Simulation summary

formula  space group  case  theory  result
HfTaNbC3  P3m1  -  AM05  N(E) within ~0.4 eV of EF 0.414 states/eV per atom
Hf4CN  I41md  O substituting for N, 1 in 6  PBEsol  substitution energy E_sub -1.45 eV
MnNi5(100) surface  Cmmm  5.2 Å film  vdW-DF-cx  magnetic moment 1.11 Bohr magnetons per atom
Y4N2S2Se(010) surface  C2/m  7.6 Å film  AM05  CBM depth below vacuum 2.45 eV